Formula & Space group & System & Theory & Remark & Result \\
\hline
regular Si-O bond near the interface of SiO2 on Si0.75Ge0.25(001) strained to Si & - & 0.8 Å into the amorphous SiO2 from interface 1, total charge 0, reaction: Si-O + H2 → Si-H + H-O & r²SCAN & one path at one site in one model; only H's modes are counted; not checked against measurements & ΔZPE of the forward barrier for H 0.128 eV; ZPE correction to E_a,fwd with D in place of H 0.090 eV; ZPVE correction to the reverse reaction barrier with H -0.109 eV; zero-point energy correction to the reverse barrier for deuterium -0.077 eV; ZPE correction to ΔE_rxn with ordinary hydrogen (protium) 0.237 eV; zero-point energy contribution to ΔE of reaction, with deuterium 0.168 eV \\
organosilicate glass (SiCOH) with two methyl groups to three Si (modelled as Si27C18O45H54) & - & one NO molecule, at one cell's lowest site, centred 2.71 Å from the nearest atom of the undisturbed glass, closest contact O to H 2.61 Å & PBE0-D3(BJ) on r2SCAN+rVV10 geometries & not checked against measurements; the glass is a bond-switching model; the search can miss sites where the gas takes an electron or reacts & binding energy of the dissolved species in the host (free gas as zero, negative if bound) -0.23 eV \\
the reaction NbBr5(g) + 2 SiHCl3(g) + 9/2 H2(g) → NbSi2(s) + 5 HBr(g) + 6 HCl(g) & - & - & r2SCAN+rVV10//rev-vdW-DF2 & this method missed its lab check, putting depositions too far uphill & ΔE_elec of reaction 6.93 eV; free energy of reaction, ΔG_r, at 200 °C and a partial pressure of 1 bar for each gas 4.46 eV; free energy of reaction, ΔG_r, at 300 °C and a partial pressure of 1 bar for each gas 3.96 eV; free energy of reaction, ΔG_r, at 400 °C and a partial pressure of 1 bar for each gas 3.47 eV \\
gaseous SO2F2⁺ & - & doublet, cation of: sulfuryl fluoride & ωB97X-D3(BJ) & - & maximum Hirshfeld atomic spin population for O 0.61; Hirshfeld atomic spin population of each F 0.01 \\
rhombohedral diantimony tritelluride & R-3m & substitutional chromium on the antimony site & r2SCAN+rVV10 with HSE06 band edges & a further charge may be stable; this method missed its lab check & single stable charge state of the dopant 0.00 e \\
bare Ru(0001) surface & - & Mo atom (in C12H10Mo; bonded to 10 C, and to 2 Ru of the surface) of reacted Mo(C6H6)2 (split into C12H10Mo (on Ru) and 2 × H (on Ru)), coverage 0.99 per nm² & PBEsol ΔSCF on r2SCAN+rVV10 geometries & not checked against measurements; other products may be lower; less sure for a transition metal in a compound & ΔBE(Mo 3d5/2) vs. Mo bonded to 12 C in gas-phase Mo(C6H6)2, after adding the work function Φ of the adsorbate-free surface 0.58 eV \\
amorphous InGaZnO4 of low density (5.53 g/cm³) & - & O atom (bonded to 2 Ga and 1 Zn; 1.77 Å from the defect) at interstitial H (charge -1; as a hydroxyl; nearest metals Ga at 2.4 Å, In at 2.6 Å, In at 2.8 Å, Ga at 2.8 Å and In at 2.8 Å) & LAK on r2SCAN geometries & such values missed their lab check; a learned potential made the glass; the structure isn't a minimum in HSE06; metals trap two of the electrons, and in HSE06 such forms are almost never as stable as charge +1; includes a lasting rearrangement of the glass & ¹⁷O quadrupole coupling constant (C_Q) 4.47 MHz \\
bare Rh(111) surface & - & C atom (bonded to 2 H and 2 C; C-C 1.52 Å) of intact adsorbed BuSH, coverage 1.01 per nm² & r2SCAN ΔSCF on r2SCAN+rVV10 geometries & its lab check passed, but had no case like this; at best metastable, as a reacted form is lower & binding energy E_b of the carbon 1s level with respect to the Fermi energy after calibration to one experimental line 284.61 eV \\
Al(OEt)3 adsorbed on hydroxylated α-Al2O3(0001), with 15.3 bridging OH per nm² & - & coverage 0.73 per nm², intact & r2SCAN+rVV10 & not checked against measurements; counts from the monomer, though the vapour can be largely dimers & E_ads (negative for stable adsorption) -2.91 eV \\
Cl–Ga pair (neutral atoms, isolated) & - & lowest electronic state found, relative to the separate atoms & scalar-relativistic CCSD(T) & not checked against measurements & interaction potential at an internuclear distance of 0.5 Å 1030.3 eV; interaction potential at an internuclear distance of 0.6 Å 562.3 eV; interaction potential at an internuclear distance of 0.7 Å 316.0 eV; interaction potential at an internuclear distance of 0.8 Å 189.6 eV; interaction potential at an internuclear distance of 0.9 Å 119.9 eV; interaction potential at an internuclear distance of 1 Å 77.93 eV \\
Be-doped rock-salt MgO (4 Be replacing Mg in 16 formula units) & - & one quasi-random cell, (111) film at -2% biaxial strain, space group P1, pseudocubic axes a ≤ b ≤ c & PBEsol on r2SCAN+rVV10 geometries & this method missed its lab check; for one orientation of the dopants & ion-clamped dielectric constant in the a direction 3.17; electronic dielectric constant ε_∞ along b 3.16; optical-frequency dielectric constant for E ∥ c 3.17 \\
GaN(10-10) facet whose top Ga atoms each carry one OH and whose top N atoms each carry one H & - & etch step *Ga + *OH + HCl(g) + H2O(g) → *Ga-Cl + H2O(g) + H2O(g) (HCl turning OH into H2O, with H2O as the proton's relay), 0.99 nm² cell & r2SCAN+rVV10 & - & d(Ga–Cl) of the new bond in the product 2.20 angstrom \\